Simulation summary

Cu2MgGe [Cmcm, orthorhombic] was studied in DFT (r2SCAN), where its absorption cross section per particle volume (C_abs/V) for a small sphere immersed in water, 400 to 700 nm equals 19 μm²/μm³ and its absorption cross section per particle volume (C_abs/V) for a small sphere immersed in water, 700 to 1350 nm equals 4.9 μm²/μm³.
Within DFT (r2SCAN), Pd6In2Bi [P-62m] is found to have an absorption cross section per particle volume (C_abs/V) for a small sphere immersed in water, 400 to 700 nm of 22 μm²/μm³ and an absorption cross section per particle volume (C_abs/V) for a small sphere immersed in water, 700 to 1350 nm of 5.4 μm²/μm³.
HfZrCo4B4 [P4/mmm] was studied in DFT (r2SCAN), where its absorption cross section per particle volume (C_abs/V) for a small sphere immersed in water, 400 to 700 nm equals 19 μm²/μm³ and its absorption cross section per particle volume (C_abs/V) for a small sphere immersed in water, 700 to 1350 nm equals 4.3 μm²/μm³.
Within DFT (r2SCAN), Sc3MgY3Se8 [R-3m, rhombohedral] is found to have an absorption cross section per particle volume (C_abs/V) for a small sphere immersed in water, 400 to 700 nm of 8.0 μm²/μm³ and an absorption cross section per particle volume (C_abs/V) for a small sphere immersed in water, 700 to 1350 nm of 28 μm²/μm³.